Calculated properties

r2SCAN on HSE06 geometries gives bismuth at the hafnium position in monoclinic HfO₂ (charge 0, spin 1/2, about C1 symmetry, nucleus: O with 2 Hf at 2.06 to 2.07 Å and 1 Bi at 2.19 Å, 2.19 Å from the atom with the most spin) (remark: this charge is never the stable one) a net spin on the atom (in its Voronoi cell) of 0.079 electrons.